Computed values

According to PET-MAD-S 1.6 (machine-learned potential), Sr2Pd4As2SbP [P4mm] (+2.4% biaxial strain in the (100) plane, other dimensions held) has an E_strain of 13.71 meV per atom and an average in-plane normal stress (+ tensile, − compressive) of 4.236 GPa.